Computed values

crystal & space group & case & method & remark & result \\
\hline
GaPdSc & P-6m2, No. 187 & - & vdW-DF2 & - & average DOS within approximately ±0.2 eV of the Fermi level 0.675 states/eV per atom; mean Fermi speed 4.023 10⁵ m/s \\
Al2AgCuO4 & P-3m1, No. 164 & 2/2 superlattice & PBEsol & - & formation energy -2.1 eV/atom \\
ZnCo4 & I4/m, No. 87 & under 8 GPa pressure & LDA (VWN) & - & magnetization M 1.1 μB per atom \\
PbMn2 & P63/mmc, No. 194 & - & HSE06 & doubtful & cell volume per atom 22 Å³/atom \\
Rh6TiW & P-6m2, No. 187 & - & r2SCAN+SOC & - & average DOS within approximately ±0.2 eV of the Fermi level 0.668 states/eV per atom \\
K2CsBr3 & P-3m1, No. 164 & - & rev-vdW-DF2 & - & lowest optical-branch frequency at the BZ center (negative for an imaginary mode) 48.59 1/cm \\
ZnPb3S3Se & P3m1, No. 156 & - & PBEsol & without LO-TO splitting & highest-frequency Γ mode without LO–TO splitting 294 1/cm \\
HfBr4 & P2/c & - & HSE06+D3 & - & average bond length from Hf to its 6 closest atoms 2.623 angstrom \\
In2Ag3Ni & P2/m, No. 10 & - & PBEsol & - & formation energy 0.0 eV/atom \\
La3Pt6CuAu2 & C2/m & - & BEEF-vdW & doubtful: it includes the strain energy of another functional's geometry & E_mix (ref. LaPt2Au and LaPt2Cu, both P4/mmm) 2.663 meV/atom \\
CaFe2O4-type In2SrO4 & - & - & r2SCAN+D3(BJ) & - & one-third of the trace of the high-frequency dielectric tensor 4.183; direction-averaged n(0) 2.045 \\
InTl3Ba4Sb4 & Cm, No. 8 & - & AK13 & - & hole effective mass mh* harmonically averaged over directions 0.667 m_0 \\